1. alpha-Al2O3 in R-3c, No. 167, Ni at an interstitial site (Ni_i), charge +3, spin 1/2, about Ci symmetry, nucleus: Al with 6 O at 1.80 to 2.12 Å, 2.85 Å from the atom with the most spin, mean of 2 alike: r2SCAN on HSE06 geometries (remark: the isotropic part lacks core polarization) isotropic ²⁷Al hyperfine coupling a -3.62 MHz, axial ²⁷Al hyperfine coupling b (A∥ = a + 2b) 0.71 MHz
2. AlN, Al-site Li (Li_Al), charge -1, spin 1/2, about C3v symmetry, nucleus: Al with 4 N at 1.82 to 1.92 Å, 3.77 Å from the atom with the most spin, mean of 6 alike: r2SCAN on HSE06 geometries (remark: the isotropic part lacks core polarization) isotropic ²⁷Al hyperfine coupling a -2.24 MHz, axial ²⁷Al hyperfine coupling b (A∥ = a + 2b) 0.30 MHz
3. cubic O3Y2, Y-site Al (Al_Y), charge +1, spin 1/2, on the Y site with 6 O at a mean 2.28 Å, about C1 symmetry, nucleus: Al with 4 O at 1.82 to 1.88 Å, part of the defect, 2.89 Å from the atom with the most spin: hybrid DFT (HSE06) (remark: the isotropic part lacks core polarization) isotropic ²⁷Al hyperfine coupling a -4.84 MHz, axial ²⁷Al hyperfine coupling b (A∥ = a + 2b) 0.39 MHz
4. 4H-CSi, B–Al defect pair (B_Si–Al_Si), 4H polytype, charge -1, spin 1/2, on the hexagonal site of Si and the quasi-cubic site of Si, about Cs symmetry, nucleus: Al with 4 C at 1.97 to 2.02 Å, part of the defect, 3.13 Å from the atom with the most spin: DD-PBE0 on HSE06 geometries (remark: the isotropic part lacks core polarization) isotropic ²⁷Al hyperfine coupling a 2.71 MHz, axial ²⁷Al hyperfine coupling b (A∥ = a + 2b) 1.92 MHz
5. HfZrO4 in Pc, Al on Hf's site next to Ti on Hf's site, polar orthorhombic phase, Hf and Zr in alternate (001) planes, charge 0, spin 1/2, about C1 symmetry, nucleus: Al with 6 O at 1.87 to 2.02 Å, part of the defect, 1.87 Å from the atom with the most spin: DD-PBE0 on HSE06 geometries (remark: a lower, rearranged state exists; the isotropic part lacks core polarization) isotropic ²⁷Al hyperfine coupling a -30.0 MHz, axial ²⁷Al hyperfine coupling b (A∥ = a + 2b) 1.21 MHz